When LiLu₂NbO₆ [P2₁/c, No. 14] (-0.8% biaxial strain in the (010) plane) is calculated with DFT-HSE06, the average electron effective mass is 1.21 m0. When SnPt2S3Se3 [P3m1] (-1.6% biaxial strain in the (0001) plane) is calculated with DFT (LDA), the average electron effective mass is 0.46 m0.